Calculations on Ta substituting for W (site 1 of 4) in TiW7 [Cmmm] (7.14% Ta) with r2SCAN yield an electronic density of states near the Fermi level (within about 0.4 eV) of 0.564 states/eV per atom.
With PBE, we obtain for ζ-Nb$_{4}$C$_{3}$ an electronic density of states near the Fermi level (within about 0.4 eV) of 0.349 states/eV per atom.
Calculations on a N substitutional on C (N$_\text{C}$) (4-fold site) in InAl$_{3}$C$_{3}$ [P-6m2] (doped with 16.7% nitrogen) with PBEsol yield an electronic density of states near the Fermi level (within about 0.4 eV) of 0.237 states/eV per atom.
With LDA, we obtain for Ge substituting for Si (10-fold site) in Ti3NiSi4 [Pm] (12.5% Ge) an electronic density of states near the Fermi level (within about 0.4 eV) of 0.501 states/eV per atom.
Calculations on CrTiZrN3 [Imm2] with PBEsol yield an electronic density of states near the Fermi level (within about 0.4 eV) of 0.386 states/eV per atom, a spin polarisation in the vicinity of the Fermi level of -6.74 % and a maximum spin magnetic moment on a single atom of 2.079 μ_B.
Calculations on a neutral La vacancy defect (Vac$_\text{La}$) in rock-salt LaSe (supercell of 32 atoms) with PBE yield an electronic density of states near the Fermi level (within about 0.4 eV) of 0.553 states/eV per atom.
Calculations on Pt$_{5}$ZnP [P4/mmm] with PBEsol (remark: doubtful) yield an electronic density of states near the Fermi level (within about 0.4 eV) of 0.409 states/eV per atom.
With r²SCAN+rVV10, we obtain for CoNiSi2 [Pmc21] an electronic density of states near the Fermi level (within about 0.4 eV) of 0.301 states/eV per atom.